Crystal  Symmetry  System  Theory  Remark  Formation energy [eV]
Ga4NP2As  Pm  neutral Ga antisite on the P site (site 2 of 2), 32-atom supercell, elemental reference states  HSE  -  2.64
ScAg3Al2  P63/mmc  neutral Al-on-Sc antisite, 36-atom cell, from the pure elements  GGA-PBEsol  -  1.71
alamosite (lead(II) metasilicate)  -  neutral missing Pb atom (site 1 of 3), 60-atom supercell, elemental reference states  SevenNet-0 (machine-learned potential)  -  3.54
AcBr2I  Cmcm  neutral Br antisite on the I site, 24-atom supercell, elemental reference states  rVV10  -  -0.40
Ca2Cu6P5  I4/mmm  neutral missing P atom (site 1 of 3), 26-atom supercell, elemental reference states  GGA-PBEsol  -  1.67
B3N2As  P3m1  neutral B-on-As antisite (site 2 of 2), 48-atom cell, from the pure elements  TM  doubtful: it includes the strain energy of another functional's geometry  -3.19
A15 Nb3Sb  -  neutral missing Sb atom, 32-site supercell, μ_Nb at the Nb-rich limit  PET-OMat-S (machine-learned potential)  -  3.36
rock-salt ytterbium monophosphide  -  neutral P interstitial, 32-site supercell, μ_Yb at the Yb-rich limit  r²SCAN  doubtful  2.65
BaPtPd2Ga4  R-3m  neutral Pd antisite on the Ga site (4-fold site), 32-atom supercell, elemental reference states  GGA-PBEsol  doubtful  0.49
Ti8CN4  R-3m  neutral Ar interstitial defect, 26-atom supercell, elemental reference states  HSE  doubtful: it includes the strain energy of another functional's geometry  8.00
MgZn5SSe5  Pm  neutral Mg-on-Zn antisite (site 4 of 5), 24-atom cell, from the pure elements  MS-PBEl  doubtful: it includes the strain energy of another functional's geometry  -1.26
Ba2PdAu3Ga4  P-4m2  neutral Ga vacancy (site 2 of 3), 30-atom cell, from the pure elements  PET-OMat-S (machine-learned potential)  -  0.74
Sc2Au2Zn3  C2/m  neutral Sc antisite on the Zn site (6-fold site), 28-atom supercell, elemental reference states  PET-OMat-S (machine-learned potential)  -  0.01
Y6RuIn2  P-62m  neutral In-on-Y antisite (13-fold site), 54-atom cell, from the pure elements  HSE  doubtful: it includes the strain energy of another functional's geometry  -0.41
Mg5Pt6Al  Immm  neutral Pt antisite on the Mg site (site 2 of 3), 24-atom supercell, elemental reference states  r²SCAN  -  1.49
TaPd6Te  P4/mmm  neutral missing Te atom, 32-atom supercell, elemental reference states  optB88-vdW  doubtful: it includes the strain energy of another functional's geometry  0.71
Ti3Ta2Nb2N7  Cm  neutral Ti vacancy (site 1 of 3), 42-atom cell, from the pure elements  GGA-PBEsol  -  3.39
CdHg3Zn2S6  P3m1  neutral S antisite on the Hg site (site 3 of 3), 36-atom supercell, elemental reference states  HSE  -  2.52
CaPtGa  P-6m2  neutral B interstitial, 36-atom cell, from the pure elements  HSE  doubtful: it includes the strain energy of another functional's geometry  0.88
Pd3Ni3Ag2Sn4  P2/m  neutral missing Sn atom (site 2 of 2), 24-atom supercell, elemental reference states  r2SCAN+rVV10  doubtful: it includes the strain energy of another functional's geometry  2.18
Ti3HfCN3  Pm-3m  neutral N antisite on the C site, 32-atom supercell, elemental reference states  SevenNet-0 (machine-learned potential)  -  -1.41
FePd3  I4/mmm  neutral missing Pd atom (site 1 of 3), 32-site supercell, μ_Pd at the Pd-rich limit  MACE-MPA-0 (machine-learned potential)  -  1.41
Cd2OS  Pnma  neutral S vacancy, 32-atom cell, from the pure elements  r2SCAN+D4  -  2.44
Ru4IrNiAl6  P4mm  neutral missing Ru atom (site 3 of 4), 48-atom supercell, elemental reference states  DFT-LDA  doubtful: it includes the strain energy of another functional's geometry  1.63